Calculated properties

| Crystal | Symmetry | System | Method | Remark | Result |
|---|---|---|---|---|---|
| cubic Li2NiIn (110) | F-43m | slab thickness = 6.5 Å | r²SCAN | - | density of states within about 0.2 eV of the Fermi level 0.540 states/eV per atom |
| tetragonal V5MnRu4 | P4/mmm | - | r²SCAN | - | density of states within about 0.2 eV of the Fermi level 1.268 states/eV per atom |
| cubic CuSn2 (111) | Fm-3m | slab thickness = 18.5 Å | r²SCAN | - | density of states within about 0.2 eV of the Fermi level 0.431 states/eV per atom |
| tetragonal UCoP2 (100) | P4/nmm | slab thickness = 3.7 Å | PBEsol+SOC | - | density of states within about 0.2 eV of the Fermi level 1.705 states/eV per atom; largest spin moment on one atom 1.387 μB; largest orbital moment on one atom, in size 1.708 μB |
| Mg2RuSn | P63/mmc | (0001) surface, 8.6 Å film | r2SCAN+SOC | - | density of states within about 0.2 eV of the Fermi level 0.578 states/eV per atom |
| tetragonal Fe2CoPd3 | P4/mmm | - | v2-sregTM | - | density of states within about 0.2 eV of the Fermi level 0.713 states/eV per atom; spin polarisation near the Fermi level -64.09 %; largest spin moment on one atom 3.020 μB |
| orthorhombic CaMgPd (100) | Pnma | slab thickness = 14.5 Å | r²SCAN | - | density of states within about 0.2 eV of the Fermi level 0.392 states/eV per atom |
| hexagonal Mn5Co (10-10) | P-62m | slab thickness = 14.7 Å | PBEsol | - | density of states within about 0.2 eV of the Fermi level 1.360 states/eV per atom |
| tetragonal Sr4SnP (101) | P4/mmm | slab thickness = 4.4 Å | r²SCAN | - | density of states within about 0.2 eV of the Fermi level 0.626 states/eV per atom |
| Ba6Pt2Au | P-31m | (10-10) surface, 13.7 Å film | r²SCAN | - | density of states within about 0.2 eV of the Fermi level 0.747 states/eV per atom |
| LaScNi2Sn2 | P-3m1 | - | r²SCAN | - | density of states within about 0.2 eV of the Fermi level 0.432 states/eV per atom |
| trigonal TaMoAs2 | P-3m1 | - | MS-PBEl | - | density of states within about 0.2 eV of the Fermi level 0.419 states/eV per atom; mean Fermi velocity 4.576 10⁵ m/s |
| rhombohedral CdSnAsSb | R3m | - | r²SCAN | - | density of states within about 0.2 eV of the Fermi level 0.038 states/eV per atom |
| tetragonal ErTiGe (001) | P4/nmm | slab thickness = 7.6 Å | r²SCAN | - | density of states within about 0.2 eV of the Fermi level 2.001 states/eV per atom; spin polarisation near the Fermi level -88.79 %; largest spin moment on one atom 2.590 μB |
| tetragonal LaPd4In2 | I4/mmm | - | optB86b-vdW | - | density of states within about 0.2 eV of the Fermi level 0.465 states/eV per atom |
| Ir | R-3m | (11-20) surface, 10.8 Å film | PBEsol | - | density of states within about 0.2 eV of the Fermi level 1.182 states/eV per atom |
| monoclinic Ca2Ag3In2 | C2/m | - | PBEsol | - | density of states within about 0.2 eV of the Fermi level 0.519 states/eV per atom |
| tetragonal Ti4MoCo3 | P4/mmm | - | HSE06 | - | density of states within about 0.2 eV of the Fermi level 0.662 states/eV per atom |
| hexagonal Au3Cu3Ga (10-10) | P63/m | slab thickness = 12.5 Å | rMS-RPBEl | - | density of states within about 0.2 eV of the Fermi level 0.315 states/eV per atom |
| hexagonal AuGa (11-20) | P63/mmc | slab thickness = 9.6 Å | HSE06 | - | density of states within about 0.2 eV of the Fermi level 0.334 states/eV per atom |
| chromium tetraphosphide (CrP4) | - | (001) slab, thickness of about 11 Å, with substitution of the outermost P by Sb | HSE06 | - | density of states within about 0.2 eV of the Fermi level 0.191 states/eV per atom |
| tetragonal WRu2Al (110) | P4/mmm | slab thickness = 8.4 Å | PBEsol | - | density of states within about 0.2 eV of the Fermi level 0.790 states/eV per atom |
| PtPd5Cu6 | Cmmm | (010) surface, 12.6 Å film | r²SCAN | doubtful | density of states within about 0.2 eV of the Fermi level 0.987 states/eV per atom |
| tetragonal Hf5Fe4Ga | P4/mmm | - | r²SCAN | - | density of states within about 0.2 eV of the Fermi level 0.553 states/eV per atom; largest spin moment on one atom 1.336 μB |